Simulation summary

the study of adsorption in HSE06 (starting from r2SCAN's structures) predicts that a (100)-oriented surface of Mg2PtSn2O8 (space group C2/m, no. 12) (slab: large) has an OH adsorption energy (HSE06) of 2.03 eV.

the study of a defect (r2SCAN, against HSE06's band edges) predicts that H(i) in CsMg2BiTe (space group Pnma, no. 62) has a ΔEf of the defect at midgap under optimal growth conditions for its formation of 1.25 eV.

DFT (r2SCAN) gives a (001)-oriented surface of Zr2Ge3 (space group Pmmn, no. 59) a surface formation energy of 1.17 J m-2.

hybrid DFT (HSE06) gives ZnIn2SnN4 (space group I-4, no. 82) a calculated bandgap energy of 0.83 eV.